At the DFT (r2SCAN) level, Ca4Au5Ge3 (space group P-6m2) shows a net magnetization of 0.00 μB/atom.

At the hybrid DFT (HSE06) level, RbPbIO6 (space group P6322) shows a net magnetization of 0.00 μB/atom.

According to DFT (r2SCAN), BaAg8Al4 (space group I4/mmm) has a net magnetization of 0.00 μB/atom.

At the DFT (r2SCAN) level, HfTa2Se6 (space group C2/m) shows a net magnetization of 0.00 μB/atom.

According to r2SCAN+rVV10, Rb2PdF6 (space group P63mc) has a net magnetization of 0.00 μB/atom.

According to r2SCAN+U, Ba3CrSe5 (space group P6_3/mcm) has a net magnetization of 0.00 μB/atom.

According to rev-vdW-DF2, CsAuCl4 (space group C2/c) has a net magnetization of 0.00 μB/atom.

At the DFT (r2SCAN) level, MoRe3 (space group Fm-3m) shows a net magnetization of 0.00 μB/atom.

According to DFT (r2SCAN), VNiGe (space group Pnma) has a net magnetization of 0.00 μB/atom.

According to DFT (r2SCAN), ordered Mg0.75Cd0.25Se (space group P-43m) has a net magnetization of 0.00 μB/atom.

At the DFT (r2SCAN) level, Y4BSe3 (space group R-3m) (remark: the magnetic order is undecided) shows a net magnetization of 0.00 μB/atom.

At the hybrid DFT (HSE06) level, chalcopyrite AgGaS2 (space group I-42d) shows a net magnetization of 0.00 μB/atom.

At the DFT (r2SCAN) level, Nb3W2Mo4 (space group P-3m1) shows a net magnetization of 0.00 μB/atom.

According to DFT (r2SCAN), YZr3N4 (space group Cmmm) has a net magnetization of 0.00 μB/atom.

According to r2SCAN+U, Cr2O(PO4) (space group C2/c) has a net magnetization of 0.00 μB/atom.

At the DFT (r2SCAN) level, Tl2SnCl6 (space group Fm-3m) shows a net magnetization of 0.00 μB/atom.

At the DFT (r2SCAN) level, AgCd3 (space group P-6m2) shows a net magnetization of 0.00 μB/atom.

At the r2SCAN+rVV10 level, In3Sb2Te (space group Immm) shows a net magnetization of 0.00 μB/atom.

According to DFT (r2SCAN), TmCo2Ge2 (space group I4/mmm) (remark: 4f moments left out) has a net magnetization of 0.00 μB/atom.

At the r2SCAN+U level, CaLaCrTiO6 (space group Pc) shows a net magnetization of 0.00 μB/atom.

According to DFT (r2SCAN), SrRhP (space group P2_13) has a net magnetization of 0.00 μB/atom.

At the DFT (r2SCAN) level, Fe2Ga3Ge (space group Fd-3m) shows a net magnetization of 0.00 μB/atom.

According to DFT (r2SCAN), Li2Mn3O7 (space group P-1) has a net magnetization of 0.00 μB/atom.

According to r2SCAN+U+rVV10, Na3Mn2Cl8 (space group C2/m) has a net magnetization of 0.69 μB/atom.